First-principles data

When the (110) surface of BaZn2O3 in Immm is calculated with GGA-PBEsol, the surface energy σ is 0.85 J/m^2.

We ran r2SCAN meta-GGA on the β-W-type Nb3In(221) surface and found that its surface energy σ is 2.08 J/m^2.

When the monoclinic mercurous tungstate(010) surface in #15 is calculated with r2SCAN meta-GGA, the surface energy σ is 0.23 J/m^2.

When the monoclinic RaZr2O5(001) surface in #12 is calculated with r2SCAN meta-GGA (remark: may be polar), the surface energy σ is 1.51 J/m^2.

We ran r²SCAN+rVV10 on the tetragonal BaSnSb2(301) surface in #140 and found that its surface energy σ is 0.61 J/m^2.

We ran r2SCAN meta-GGA on the cubic Zr3SnC(110) surface in #221 and found that its surface energy σ is 1.62 J/m^2.

We ran r2SCAN meta-GGA on the monoclinic Li5MoO5(001) surface in #12 and found that its surface energy σ is 0.76 J/m^2.

We ran r2SCAN meta-GGA on the (001) surface of MoCoB in Pnma (no spin) and found that its surface energy σ is 3.69 J/m^2.

When the cubic ordered Mg0.75Zn0.25Se(210) surface in #215 is calculated with r2SCAN meta-GGA, the surface energy σ is 0.75 J/m^2.

We ran r2SCAN meta-GGA on the (01-12) surface of Hf3N in R-3c and found that its surface energy σ is 2.21 J/m^2.

When the trigonal Sr2Cd6In(20-21) surface in #164 is calculated with r2SCAN meta-GGA, the surface energy σ is 0.63 J/m^2.

We ran r²SCAN+rVV10 on the orthorhombic Ti3O3N2(023) surface in #63 and found that its surface energy σ is 1.23 J/m^2.

When the orthorhombic Ti3ZnO(011) surface in #63 is calculated with r2SCAN meta-GGA, the surface energy σ is 2.08 J/m^2.

When the hexagonal LuRu6P4(20-21) surface in #187 is calculated with r2SCAN meta-GGA, the surface energy σ is 2.01 J/m^2.

When the (111) surface of Sc2Ge2O7 in Fd-3m is calculated with r²SCAN+rVV10, the surface energy σ is 1.81 J/m^2.

We ran r²SCAN+rVV10 on the orthorhombic Y4ZnTe3(201) surface in #65 and found that its surface energy σ is 0.71 J/m^2.